Simulation summary

Task: estimate the transition-state theory on HSE06-D3(BJ)//r²SCAN+rVV10 (no better than guessing on published processes) result for the initial uptake of AsH3 with no inhibitor on bare (100) face of silicon (asymmetric dimers, p(2×2) periodicity) versus noncrystalline HfO2 carrying 6.7 OH groups per square nanometre (under 10 Pa of precursor) (remark: r2SCAN+rVV10 missed its lab check on sticking probabilities; first steps on ideal surfaces, not a film's selectivity; one patch of a glass that a learned potential made; the limits are for a further step that takes 1 s or no time; this approach missed its lab check on selectivity; uptake on HfO2 may be too low).
Answer: lower bound on log10 of the ratio of the uptake rate on bare Si to that on HfO2 at 400 °C 4.1, lower bound on log10 of the ratio of the uptake rate on bare Si to that on HfO2 at 500 °C 3.2, lower bound on log10 of the ratio of the uptake rate on bare Si to that on HfO2 at 600 °C 1.4, upper limit of log10 selectivity (ratio of uptake rates) for bare Si over HfO2 at 400 °C 16.3, upper limit of log10 selectivity (ratio of uptake rates) for bare Si over HfO2 at 500 °C 13.8 and upper limit of log10 selectivity (ratio of uptake rates) for bare Si over HfO2 at 600 °C 13.2